At the HSE06 level, Si on C's site next to interstitial H in 4H-SiC (P63mc) shows a binding energy (positive if they attract) (Fermi level at the valence band's top) of 0.15 eV, a binding energy (positive if they attract) (Fermi level at mid-gap) of 0.45 eV, a binding energy (positive if they attract) (Fermi level at the conduction band's bottom) of 0.29 eV and a binding energy (positive if they attract) (between neutral defects) of 0.67 eV. At the r2SCAN level, a (100)-oriented surface of Bi1 La3 O3 (C2/m) (terminated by O over La2Bi) shows a calculated gap at face of 0.47 eV. At the r2SCAN+rVV10 with HSE06 band edges level, F on Se's site in Ba2TeSe2 (I4/mmm) shows a zero phonon line (electron capture at charge 0) of 1.02 eV, a relaxation energy (electron capture at charge 0) of 0.64 eV, a mean phonon energy (electron capture at charge 0) of 17 meV, a lower bound on the Huang Rhys factor (electron capture at charge 0) of 37.8 and a classical barrier to nonradiative capture (electron capture at charge 0) of 0.06 eV. According to r2SCAN, the (11-20) surface of NaSm3SiS7 (P63) (ending in half a plane of Na2Si2S2 over 2 S, from the bulk band edges) (remark: 4f levels left out) has an ionization energy of 5.82 eV. According to r2SCAN with HSE06 band edges, O-site F in beta-beryllium oxide (in the growth regime where the defect forms most readily) has a formation energy with Fermi level at valence band top (charge +1) of -4.06 eV, a formation energy with Fermi level at valence band top (charge 0) of 3.93 eV and a formation energy with Fermi level at valence band top (charge -1) of 10.81 eV. At the r2SCAN+rVV10 level, a disordered solid solution of CuAlxGa1−xTe2 (x = 0.25) (I-42d) shows a mixing energy of 0.4 meV/atom, an interaction parameter of 0.008 eV per shared site, a density of 5.82 g/cm³ and a volume above Vegard's law of 0.0 %. At the r2SCAN level, Ca3Si8P14 (P21/c) shows a nearest neighbours (P–P) of 2.19 Å, a nearest neighbours (Si–P) of 2.22 Å and a nearest neighbours (Ca–P) of 2.92 Å. According to r2SCAN, a (01-12)-oriented surface of Ba2 O6 Sr1 W1 (R-3) (terminated by O over 2 Ba, from the bulk band edges) has an ionization energy of 4.40 eV.